First-principles data

When a free-standing 2D crystal of WS2 (parallel bilayer, S-on-W stacking) is calculated with PBE+D3(BJ), the calculated smallest direct gap is 1.845 eV.